Calculated properties

crystal; case; method; remark; interatomic distance between bonded Cu and H atoms [Å]; shortest Cu-Cu bond distance [Å]; Cu-Cu bond length (max) [Å]; surface–adsorbate Cu–Si bond length [Å]
bare Cu(111); "surface Cu atom (bonded to H and 9 Cu, and to Si of the adsorbate; 0.1 Å above the adsorbate-free surface's top heavy atom) beside the adsorbed product of the step SiH2Cl* → SiH2* + Cl* (earlier: SiH2Cl2 dissociates at its bond to Cl), coverage 1.14 per nm²"; r²SCAN+rVV10; the product may have lower forms; 1.72; 2.48; 2.66; 2.33